Calculated properties

Ir₂PtCaO₆ in Cmmm
functional: r2SCAN
formation enthalpy: -1.34 eV atom⁻¹

half-Heusler BiRhZr
functional: r2SCAN
formation enthalpy: -0.83 eV atom⁻¹

CrGaF₆ in P312
functional: r2SCAN+U
formation enthalpy: -2.96 eV atom⁻¹

TaSi₂P₄ in R3m
functional: r2SCAN+rVV10
formation enthalpy: -0.37 eV atom⁻¹

K4Mg2TiNiAs4 in I222
functional: r2SCAN
formation enthalpy: -0.70 eV atom⁻¹

In₂BiS₄ in P4/nnc
functional: r2SCAN+rVV10
formation enthalpy: -0.62 eV atom⁻¹

Ag₅Li₃Si₄P₈ in P1
functional: r2SCAN
formation enthalpy: -0.30 eV atom⁻¹

VMoO5 in P4/n
functional: r2SCAN
formation enthalpy: -2.28 eV atom⁻¹

Tc₂Sc in I4/mmm
functional: r2SCAN
formation enthalpy: -0.24 eV atom⁻¹

CuDySi in P6₃/mmc
functional: r2SCAN
formation enthalpy: -0.74 eV atom⁻¹

Pd₂B in P4₂/mnm
functional: r2SCAN
formation enthalpy: -0.25 eV atom⁻¹

alpha-WB in I41/amd
functional: PBEsol
formation enthalpy: -0.43 eV atom⁻¹
expt.: formation enthalpy = -71.1 kJ/mol (tetragonal, 298 K)

MgGe₂B₁₂ in C2/m
functional: r2SCAN+rVV10
formation enthalpy: -0.09 eV atom⁻¹

MnGe₂O₆ in P4₂/mnm
functional: r2SCAN+U
formation enthalpy: -1.89 eV atom⁻¹

Al₆Zn₈Cu₃Y₂ in R3̄m
functional: PBEsol
formation enthalpy: -0.30 eV atom⁻¹

Zr2Mo in P-3m1
functional: r2SCAN+D4
formation enthalpy: 0.07 eV atom⁻¹

spinel Fe₂ZnO₄ in Fd3̄m
functional: r2SCAN+U
formation enthalpy: -1.71 eV atom⁻¹
expt.: formation enthalpy = -1.7352 eV/atom (franklinite, 298 K)

HgSi₄C₄ in P3m1
functional: r2SCAN
formation enthalpy: -0.12 eV atom⁻¹

Pb₂PoTe in P4/mmm
functional: r2SCAN+rVV10
formation enthalpy: -0.41 eV atom⁻¹

SnGaAsO₆ in P312
functional: r2SCAN
formation enthalpy: -1.68 eV atom⁻¹

Li3NiIr5Zn in Cm
functional: r2SCAN
formation enthalpy: -0.20 eV atom⁻¹

V₃Ti₂C₅ in R3̄m
functional: r2SCAN
formation enthalpy: -0.72 eV atom⁻¹

NiCs₃O₃ in P2₁/c
functional: r2SCAN+U
formation enthalpy: -1.26 eV atom⁻¹

PdCuSe₂Cl in Pnma
functional: r2SCAN+rVV10
formation enthalpy: -0.45 eV atom⁻¹